DFT results

According to r2SCAN meta-GGA, Y3RuB7 (Cmcm) has an elastic tensor component C44 of 161 GPa, an elastic tensor component C55 of 165 GPa and an elastic tensor component C66 of 151 GPa.

At the r²SCAN+rVV10 level, SrBiSb (P2_1/m) shows an elastic tensor component C44 of 24.1 GPa, an elastic tensor component C55 of 10.9 GPa, an elastic tensor component C66 of 31.3 GPa, an elastic tensor component C15 of 2.2 GPa, an elastic tensor component C25 of -1.3 GPa and an elastic tensor component C35 of -0.4 GPa.

At the r2SCAN meta-GGA level, Hf2ON2 (P1) shows an elastic tensor component C45 of 6.9 GPa, an elastic tensor component C46 of -1.1 GPa and an elastic tensor component C56 of -0.8 GPa.

According to r2SCAN meta-GGA, Au3In2Sn2 (C2/m) has an elastic tensor component C46 of 15.8 GPa.

According to r2SCAN meta-GGA, Tb2FeSi2 (C2/m) has an elastic tensor component C11 of 158 GPa, an elastic tensor component C12 of 62.1 GPa, an elastic tensor component C13 of 41.0 GPa, an elastic tensor component C22 of 182 GPa, an elastic tensor component C23 of 51.0 GPa and an elastic tensor component C33 of 189 GPa.

At the r2SCAN meta-GGA level, Sc5S2 (C2/c) shows an elastic tensor component C44 of 53.1 GPa, an elastic tensor component C55 of 55.1 GPa, an elastic tensor component C66 of 7.5 GPa, an elastic tensor component C15 of 3.3 GPa, an elastic tensor component C25 of 3.8 GPa and an elastic tensor component C35 of -3.8 GPa.

According to r2SCAN meta-GGA, Sr3Fe3N5 (P-1) has an elastic tensor component C44 of 57.9 GPa, an elastic tensor component C55 of 48.0 GPa, an elastic tensor component C66 of 47.4 GPa, an elastic tensor component C14 of -15.2 GPa, an elastic tensor component C15 of 0.6 GPa and an elastic tensor component C16 of 0.1 GPa.

According to r2SCAN meta-GGA, HfCoSn (P-62m) has an elastic tensor component C11 of 254 GPa, an elastic tensor component C12 of 85.2 GPa, an elastic tensor component C13 of 120 GPa, an elastic tensor component C33 of 187 GPa and an elastic tensor component C44 of 112 GPa.

At the r2SCAN meta-GGA level, Er2Fe3Si5 (P4/mnc) shows an elastic tensor component C11 of 320 GPa, an elastic tensor component C12 of 57.8 GPa, an elastic tensor component C13 of 73.8 GPa, an elastic tensor component C33 of 222 GPa, an elastic tensor component C44 of 111 GPa and an elastic tensor component C66 of 110 GPa.

At the r2SCAN meta-GGA level, Sc2TaC2 (C2/c) shows an elastic tensor component C44 of 92.7 GPa, an elastic tensor component C55 of 143 GPa, an elastic tensor component C66 of 97.8 GPa, an elastic tensor component C15 of -19.9 GPa, an elastic tensor component C25 of 12.1 GPa and an elastic tensor component C35 of -21.8 GPa.

According to r2SCAN meta-GGA, YHfCu2 (P4/mmm) has an elastic tensor component C11 of 151 GPa, an elastic tensor component C12 of 82.1 GPa, an elastic tensor component C13 of 65.5 GPa, an elastic tensor component C33 of 178 GPa, an elastic tensor component C44 of 34.0 GPa and an elastic tensor component C66 of 54.1 GPa.

According to r²SCAN+rVV10, La5As4Se (Immm) has an elastic tensor component C11 of 129 GPa, an elastic tensor component C12 of 23.7 GPa, an elastic tensor component C13 of 66.7 GPa, an elastic tensor component C22 of 174 GPa, an elastic tensor component C23 of 23.7 GPa and an elastic tensor component C33 of 127 GPa.

At the r²SCAN+rVV10 level, Sr8PtN4 (R-3m) shows an elastic tensor component C11 of 78.7 GPa, an elastic tensor component C12 of 24.9 GPa, an elastic tensor component C13 of 16.3 GPa, an elastic tensor component C33 of 64.8 GPa, an elastic tensor component C44 of 12.5 GPa and an elastic tensor component C14 of -3.3 GPa.

According to r2SCAN meta-GGA, MgTiPt6 (P4/mmm) has an elastic tensor component C11 of 337 GPa, an elastic tensor component C12 of 177 GPa, an elastic tensor component C13 of 179 GPa, an elastic tensor component C33 of 333 GPa, an elastic tensor component C44 of 125 GPa and an elastic tensor component C66 of 125 GPa.

At the r2SCAN meta-GGA level, Sc6As5Se (C2/m) shows an elastic tensor component C44 of 74.8 GPa, an elastic tensor component C55 of 74.3 GPa, an elastic tensor component C66 of 63.1 GPa, an elastic tensor component C15 of -15.8 GPa, an elastic tensor component C25 of 16.5 GPa and an elastic tensor component C35 of 0.1 GPa.

At the r2SCAN meta-GGA level, La8PtZn2 (C2/m) shows an elastic tensor component C44 of 16.4 GPa, an elastic tensor component C55 of 8.3 GPa, an elastic tensor component C66 of 21.3 GPa, an elastic tensor component C15 of 2.4 GPa, an elastic tensor component C25 of -4.4 GPa and an elastic tensor component C35 of 0.0 GPa.

At the r2SCAN meta-GGA level, LaPt2AuSi (P4/nmm) shows an elastic tensor component C11 of 178 GPa, an elastic tensor component C12 of 97.9 GPa, an elastic tensor component C13 of 127 GPa, an elastic tensor component C33 of 205 GPa, an elastic tensor component C44 of 50.4 GPa and an elastic tensor component C66 of 4.6 GPa.

According to r2SCAN meta-GGA, Sc4Ni2PtCu (R-3m) has an elastic tensor component C11 of 183 GPa, an elastic tensor component C12 of 87.1 GPa, an elastic tensor component C13 of 84.8 GPa, an elastic tensor component C33 of 187 GPa, an elastic tensor component C44 of 50.6 GPa and an elastic tensor component C14 of -0.3 GPa.

At the r2SCAN meta-GGA level, ZnMnInS4 (Imma) shows an elastic tensor component C11 of 126 GPa, an elastic tensor component C12 of 41.4 GPa, an elastic tensor component C13 of 64.8 GPa, an elastic tensor component C22 of 137 GPa, an elastic tensor component C23 of 66.5 GPa and an elastic tensor component C33 of 110 GPa.

According to r2SCAN meta-GGA, MnCo4Ni4 (I4/mmm) has an elastic tensor component C11 of 351 GPa, an elastic tensor component C12 of 72.7 GPa, an elastic tensor component C13 of 168 GPa, an elastic tensor component C33 of 280 GPa, an elastic tensor component C44 of 138 GPa and an elastic tensor component C66 of 45.3 GPa.

According to r2SCAN meta-GGA, LiYW2O8 (P2/c) has an elastic tensor component C11 of 199 GPa, an elastic tensor component C12 of 61.3 GPa, an elastic tensor component C13 of 78.9 GPa, an elastic tensor component C22 of 114 GPa, an elastic tensor component C23 of 64.9 GPa and an elastic tensor component C33 of 191 GPa.

According to r2SCAN meta-GGA, CuMg2V2O8 (P2_1/c) has an elastic tensor component C44 of 66.0 GPa, an elastic tensor component C55 of 68.8 GPa, an elastic tensor component C66 of 64.1 GPa, an elastic tensor component C15 of 1.6 GPa, an elastic tensor component C25 of -0.9 GPa and an elastic tensor component C35 of -3.5 GPa.

At the r2SCAN meta-GGA level, ordered Y2Mg0.5Zn0.5 (P4/mmm) shows an elastic tensor component C11 of 81.7 GPa, an elastic tensor component C12 of 24.4 GPa, an elastic tensor component C13 of 37.7 GPa, an elastic tensor component C33 of 57.7 GPa, an elastic tensor component C44 of 44.8 GPa and an elastic tensor component C66 of 29.0 GPa.

According to r²SCAN+rVV10, SrCaTeSe (R3m) has an elastic tensor component C11 of 79.1 GPa, an elastic tensor component C12 of 22.7 GPa, an elastic tensor component C13 of 29.6 GPa, an elastic tensor component C33 of 73.5 GPa, an elastic tensor component C44 of 36.6 GPa and an elastic tensor component C14 of 9.7 GPa.